Calculated properties

ordered Ba0.5Sr0.5ScSe3 [Cm], constrained to the BaSrSc2Te6 lattice / r²SCAN / lowest optical phonon at the zone centre (negative if imaginary): -61.37 cm⁻¹ / mean electronic relative permittivity: 4.963 / long-wavelength refractive index (mean over directions): 2.228